DFT results

According to r2SCAN ΔSCF on r2SCAN+rVV10 geometries, a surface Zn atom (bonded to 4 O; 1.3 Å below the adsorbate-free surface's top heavy atom) beside adsorbed atomic O on ZnO(0001) (wurtzite, hydroxylated, 5.6 bridging OH/nm²) (coverage 0.92 per nm²) (remark: the slab has an unscreened polarization field; a bond of the surface opens) has a Zn 2p3/2 final-state shift vs. the substrate line of 0.22 eV.